r2SCAN run on sodium tetratellurite (Na₂Te₄O₉) in P1̄ finished: ΔE_f = -1.30 eV per atom
r2SCAN run on Co₃ThSi₂ in P6/mmm finished: ΔE_f = -0.54 eV per atom
PBE0 run on PbGeF₆ in R3̄ finished: ΔE_f = -2.57 eV per atom
r2SCAN run on ZnCuMg in Imma finished: ΔE_f = -0.21 eV per atom
r²SCAN+rVV10 run on Al₄NiSc₂Ge₂ in I4/mmm finished: ΔE_f = -0.63 eV per atom
r2SCAN run on C15 Co₂Nb finished: ΔE_f = -0.07 eV per atom; vs experimental value: formation enthalpy = -13.7 kcal/mol, or -0.198 eV/atom (298 K)
r2SCAN run on Ni₂NaO₄ in P2/m finished: ΔE_f = -1.25 eV per atom
r²SCAN+U run on Fe₄HgMg₃P₁₆O₄₈ in P2 finished: ΔE_f = -2.40 eV per atom